{"formula": "orthorhombic AlHgTlF₆", "sg": "Imma", "xc": "r2SCAN shifted to the HSE06 gap", "real part of the refractive index for E ∥ a at 589 nm": 1.69, "index of refraction for b-polarized light (589 nm)": 1.69, "n_c(589 nm)": 1.68}
{"formula": "RbSnAs", "sg": "P63mc", "xc": "r2SCAN+rVV10 shifted to the HSE06 gap", "ordinary-ray index of refraction at a wavelength of 589 nm": 4.03, "n_c(589 nm)": 2.85}
{"formula": "monoclinic LaSbO₃", "sg": "P2₁/m", "xc": "r2SCAN+rVV10 shifted to the HSE06 gap", "refractive index at 589 nm nearly normal to the ab plane": 2.24, "refractive index for 589 nm light polarised at an angle of 4° to the a-axis": 2.42, "index of refraction for b-polarized light (589 nm)": 2.68}
{"formula": "trigonal CdMgYbP₂", "sg": "P3m1", "xc": "r2SCAN shifted to the HSE06 gap", "ordinary-ray index of refraction at a wavelength of 589 nm": 2.83, "n_c(589 nm)": 3.34}